Calculated properties

With Meep, on r²SCAN with the gap of HSE06, we obtain for In<sub>4</sub>GaN<sub>5</sub> in Cmc2<sub>1</sub> a wire-grid PER at 193 nm of 43.6 dB and a WGP transmittance at 193 nm of 27 %. With Meep, on r²SCAN with the gap of HSE06, we obtain for Cd<sub>2</sub>ZnI<sub>6</sub> in Ccce a wire-grid PER at 193 nm of 21.5 dB and a WGP transmittance at 193 nm of 36 %. With an index that was given by hand, we obtain for Bi<sub>2</sub>MgO<sub>4</sub> in P4<sub>2</sub>/mbc (gap: HSE06, wavelength: 193, period: 100, width: 30, height: 150) (remark: with an index that was given by hand) a wire-grid PER at 193 nm of 62.9 dB, a WGP transmittance at 193 nm of 28 %, a film refractive index at 193 nm of 2.21 and an extinction coefficient k of the film at 193 nm of 1.18. With Meep, on r²SCAN, we obtain for Mg19Zn8N18 in I4/mmm (gap: own, wavelength: 193, period: 100, width: 30, height: 150) a wire-grid PER at 193 nm of 20.0 dB and a WGP transmittance at 193 nm of 28 %. With Meep, on r²SCAN with the gap of HSE06, we obtain for CoFe<sub>2</sub>TeSe<sub>2</sub> in Pmmn a wire-grid PER at 193 nm of 51.3 dB and a WGP transmittance at 193 nm of 28 %. With an index that was given by hand, we obtain for GeSb<sub>2</sub>O<sub>5</sub> in Cmc2<sub>1</sub> (gap: HSE06, wavelength: 193, period: 100, width: 30, height: 150) (remark: with an index that was given by hand) a wire-grid PER at 193 nm of 52.7 dB, a WGP transmittance at 193 nm of 27 %, a film refractive index at 193 nm of 2.22 and an extinction coefficient k of the film at 193 nm of 1.19. With Meep, on r²SCAN with the gap of HSE06, we obtain for Na2GdYSe4 in R-3m (gap: HSE06, wavelength: 193, period: 100, width: 30, height: 150) a wire-grid PER at 193 nm of 33.1 dB and a WGP transmittance at 193 nm of 25 %. Calculations on Y<sub>2</sub>WO<sub>6</sub> in P2<sub>1</sub>2<sub>1</sub>2<sub>1</sub> (gap: HSE06, wavelength: 193, period: 100, width: 30, height: 150) with Meep, on r²SCAN with the gap of HSE06 yield a wire-grid PER at 193 nm of 38.6 dB and a WGP transmittance at 193 nm of 25 %. Calculations on KGaSe2 in C2/c (gap: HSE06, wavelength: 193, period: 100, width: 30, height: 150) with Meep, on r²SCAN with the gap of HSE06 yield a wire-grid PER at 193 nm of 35.4 dB and a WGP transmittance at 193 nm of 24 %. Calculations on Mg<sub>8</sub>TiSn<sub>7</sub>N<sub>16</sub> in P1 with Meep, on r²SCAN with the gap of HSE06 yield a wire-grid PER at 193 nm of 40.5 dB and a WGP transmittance at 193 nm of 26 %. With Meep, on r²SCAN with the gap of HSE06, we obtain for GaAlI4 in Pna21 a wire-grid PER at 193 nm of 45.3 dB and a WGP transmittance at 193 nm of 28 %. Calculations on Cd2Te3Br4 in P-3m1 with Meep, on r²SCAN+D4 with the gap of HSE06 yield a wire-grid PER at 193 nm of 18.3 dB and a WGP transmittance at 193 nm of 31 %. With Meep, on r²SCAN with the gap of HSE06, we obtain for Cu<sub>2</sub>VTe<sub>2</sub> in R-3m a wire-grid PER at 193 nm of 31.0 dB and a WGP transmittance at 193 nm of 25 %. Calculations on AuO in I4<sub>1</sub>/a with Meep, on r²SCAN with the gap of HSE06 yield a wire-grid PER at 193 nm of 37.4 dB and a WGP transmittance at 193 nm of 26 %. With an index that was given by hand, we obtain for GaAl<sub>3</sub>S<sub>6</sub> in P1 (gap: HSE06, wavelength: 193, period: 100, width: 30, height: 150) (remark: with an index that was given by hand) a wire-grid PER at 193 nm of 44.0 dB, a WGP transmittance at 193 nm of 27 %, a film refractive index at 193 nm of 2.27 and an extinction coefficient k of the film at 193 nm of 1.12. Calculations on Co2Fe4TeSe5 in Pmm2 with Meep, on r²SCAN with the gap of HSE06 yield a wire-grid PER at 193 nm of 43.0 dB and a WGP transmittance at 193 nm of 29 %. Calculations on ZnIn<sub>4</sub>SnN<sub>6</sub> in P2<sub>1</sub> with Meep, on r²SCAN+rVV10 with the gap of HSE06 yield a wire-grid PER at 193 nm of 48.5 dB and a WGP transmittance at 193 nm of 28 %. Calculations on Bi<sub>5</sub>Pd<sub>2</sub>Ge<sub>3</sub>Sb<sub>5</sub>O<sub>30</sub> in P312 with Meep, on r²SCAN+rVV10 with the gap of HSE06 yield a wire-grid PER at 193 nm of 50.2 dB and a WGP transmittance at 193 nm of 27 %. Calculations on Sr<sub>2</sub>La<sub>3</sub>Nb<sub>3</sub>O<sub>14</sub> in C2 with Meep, on r²SCAN with the gap of HSE06 yield a wire-grid PER at 193 nm of 52.0 dB and a WGP transmittance at 193 nm of 28 %. Calculations on CrTi<sub>2</sub>V<sub>2</sub>O<sub>8</sub> in P1 (gap: HSE06, wavelength: 193, period: 100, width: 36, height: 150) with Meep, on r²SCAN+U with the gap of HSE06 yield a wire-grid PER at 193 nm of 38.2 dB and a WGP transmittance at 193 nm of 16 %. Calculations on Na<sub>2</sub>SnS<sub>2</sub>F<sub>2</sub> in R-3m with Meep, on r²SCAN with the gap of HSE06 yield a wire-grid PER at 193 nm of 35.4 dB and a WGP transmittance at 193 nm of 25 %. Calculations on NiWO4 in P2/c (gap: HSE06, wavelength: 193, period: 100, width: 30, height: 150) with an index that was given by hand (remark: with an index that was given by hand) yield a wire-grid PER at 193 nm of 47.3 dB, a WGP transmittance at 193 nm of 28 %, a film refractive index at 193 nm of 2.23 and an extinction coefficient k of the film at 193 nm of 1.12. With Meep, on r²SCAN, we obtain for Mg<sub>3</sub>InN in Pm-3m a wire-grid PER at 193 nm of 8.6 dB and a WGP transmittance at 193 nm of 26 %. With Meep, on r²SCAN with the gap of HSE06, we obtain for Ca<sub>3</sub>Ag<sub>4</sub>I<sub>10</sub> in P-1 (gap: HSE06, wavelength: 193, period: 100, width: 30, height: 150) a wire-grid PER at 193 nm of 37.3 dB and a WGP transmittance at 193 nm of 28 %.